{"formula": "the gas-phase protolysis MoOCl4 + CH3SH → MoO(CH3S)Cl3 + HCl", "xc": "PBE0-D3(BJ)//ωB97X-D3(BJ)", "remark": "the same calculation in ωB97M-V missed its lab check on transition metals' reaction enthalpies", "enthalpy of reaction at 298 K [kJ/mol]": -12.9}
{"formula": "zinc-blende CdTe", "case": "silver interstitial (Ag_i), μi = μi(pure element) for every species", "xc": "HSE06 hybrid DFT", "remark": "a lower state may be missing; not checked against measurements", "formation energy with the Fermi level at midgap [eV]": 0.60, "favored charge state for the Fermi level at the gap center [e]": 1, "charge-state +1 formation energy (EF at the VB maximum) [eV]": -0.18}
{"formula": "dried a-SiO2 slab with a free OH coverage of 1.4 nm⁻² and strained Si exposed at the surface", "case": "C atom (bonded to H, 2 C and Ru; one of 9 alike) of intact adsorbed (benzene)(1,3-cyclohexadiene)ruthenium, adsorbed at a surface density of 0.69 × 10¹⁴ per cm²", "xc": "r2SCAN ΔSCF on r2SCAN+rVV10 geometries", "remark": "its lab check passed, but had no case like this; one small patch, and a learned potential made the glass; the surface is metastable, as it has a lower form", "C 1s BE (vs. E_vac of the adsorbate-free surface, one-point calibration to experiment) [eV]": 292.17}
{"formula": "SiH3SiH2 on the Si-terminated CoSi2(111) surface bearing 1.3 N,N′-diisopropylacetamidinate ligands per nm²", "case": "1.49 nm² cell, iPr-amd: N,N'-diisopropylacetamidinate", "xc": "rev-vdW-DF2", "net atoms-in-molecules (AIM) charge of the adsorbate [e]": -0.12, "work function change upon adsorption, ΔΦ [eV]": -0.03, "highest harmonic vibrational frequency of the adsorbate [cm^-1]": 2124}
{"formula": "adsorbate-free Re(0001) surface", "case": "ordered monolayer of the amine C6H7N (R-NH2 → RNH2*, R = phenyl), 5.08 molecules per square nanometre, with 2 in the computational cell", "xc": "BEEF-vdW on rev-vdW-DF2 geometries", "remark": "this kind of calculation missed its lab check; such changes were mostly too negative; not every molecule is bonded to the surface", "work function difference (coated minus uncoated) [eV]": -1.82}
{"formula": "Mo", "sg": "Im-3m", "case": "substitutional-interstitial Ti-B pair (Ti on the Mo site), 108-site supercell, pair separation 2.23 Å, 2 common host neighbors, B coordinated by 5 Mo", "xc": "r2SCAN meta-GGA", "closest B-Mo contact [angstrom]": 1.98}
{"formula": "diffusion of the interstitial H along the (101)[010] symmetric tilt grain boundary in θ-CuAl2", "xc": "r2SCAN meta-GGA", "remark": "not checked against measurements; a lower structure of the clean boundary exists", "energy change on moving the defect from bulk CuAl2 to the boundary (negative if energetically favourable) [eV]": -0.13}
{"formula": "pyridine adsorbed on Si(111), with one OH on each top Si atom", "case": "non-dissociative adsorption, θ = 0.87 nm⁻²", "xc": "r2SCAN+rVV10", "remark": "an idealized termination", "shortest donor-H-to-acceptor distance in O-H···N hydrogen bonds from the surface [angstrom]": 1.62}